crystal & space group & functional & volume [A^3/atom] \\
\hline
ZrAuAl & P6$_{3}$mc & r2SCAN+SOC & 18.7 \\